Computed values

Compound & Space group & Case & measured & Method & Remark & Result \\
\hline
BaPd₂Sb₂ & P4/nmm & - & - & r²SCAN & - & volume 24.6 Å³ per atom \\
Zr₄Zn₂O & C2/m & - & - & r²SCAN & - & phonon-limited resistivity at 300 K 84.5 μΩ cm \\
NaCl-type sodium bromide & - & wavelength: 193, thickness: 2000, diameter: 50, bias: 3, gap: HSE06, bands: semilocal, hole mobility: 20 & - & AMSET (on r2SCAN's bands) & with an input set by hand & mobility of electrons in the photodiode 26.1 cm²/(V s) \\
Mo₇Tc & P4/mmm & - & - & anisotropic Eliashberg theory in r2SCAN & - & superconducting temperature by anisotropic Eliashberg theory in r2SCAN 11.2 K \\
Ca2BN & P21/c & - & - & r²SCAN & - & formation energy -0.72 eV per atom \\
BiScTe₃ & R3m & - & - & r2SCAN, of the electrons alone, at long wavelengths & - & birefringence 0.541; refractive index 3.843 \\
P2Se3 & P21/c & - & - & HSE06+D3 & - & calculated band gap 2.22 eV \\
ZnBeO₂ & Pna2₁ & temperature: 300 & - & Boltzmann equation in r2SCAN & - & mean lattice thermal conductivity at 300 K by the Boltzmann equation in r2SCAN 22.86 W/(m K); lattice thermal conductivity in its worst direction at 300 K by the Boltzmann equation in r2SCAN 20.73 W/(m K); ratio of the best direction's lattice thermal conductivity to the worst's at 300 K by the Boltzmann equation in r2SCAN 1.16; mean width of the phonons, as a share of their frequency, in r2SCAN at 300 K 0.9 %; share of the lattice thermal conductivity that is tunnelling between modes in r2SCAN at 300 K 1.62 % \\
La₄As₂O₉ & P1 & - & - & r2SCANh & - & magnetic moment 0.00 μB per atom \\
La₂B₄O₉ & P1̄ & - & - & a fit to the RPA's screening (on r2SCAN's bands) & - & inverse range of the screening 1.48 Å⁻¹ \\
ilmenite magnesium metastannate & - & - & MgSnO3 (phase not stated): thermal conductivity 0.0761 W/(cm K) (317.3 K, bulk density 5.18 g/cm3, water absorption 0.26%) & Boltzmann equation in the hybrid HSE06 & - & share of the lattice thermal conductivity that is tunnelling between modes at 300 K by the Boltzmann equation in HSE06 2.33 %; ratio of the best direction's lattice thermal conductivity to the worst's at 300 K by the Boltzmann equation in HSE06 1.10; lattice thermal conductivity in HSE06 at 300 K in the worst direction 12.0 W/(m K); mean width of the phonons, as a share of their frequency, at 300 K by the Boltzmann equation in HSE06 1.35 %; mean lattice thermal conductivity at 300 K by the Boltzmann equation in HSE06 12.83 W/(m K) \\
MgCdTe₂ & P4̄m2 & - & - & r²SCAN & - & lattice thermal conductivity along a at 300 K by the Boltzmann equation in r2SCAN 6.25 W/(m K); lattice thermal conductivity along b at 300 K by the Boltzmann equation in r2SCAN 6.25 W/(m K); lattice thermal conductivity along c at 300 K by the Boltzmann equation in r2SCAN 5.36 W/(m K); free path beyond which half of the heat is carried at 300 K by the Boltzmann equation in r2SCAN 108.7 nm; mean lattice thermal conductivity with one isotope of each element at 300 K by the Boltzmann equation in r2SCAN 6.10 W/(m K); share of the heat-carrying phonons' scattering that is by four-phonon collisions at 300 K by the Boltzmann equation in r2SCAN 21.7 % \\
tricalcium aluminate (Ca₃Al₂O₆) & R3̄c & - & - & HSE06 & - & magnetic moment 0.00 μB per atom \\
TmCoGe₂(001) surface & Cmcm & spin polarization neglected & - & r²SCAN & - & surface energy 1.20 J/m² \\
MgHgSi₂As₄(102) surface & I4̄ & - & - & r²SCAN & - & surface energy 0.66 J/m² \\
Lu₃ScO₆ & R3̄ & - & - & r²SCAN & - & lattice thermal conductivity in its best direction at 300 K by the Boltzmann equation in r2SCAN 13.59 W/(m K) \\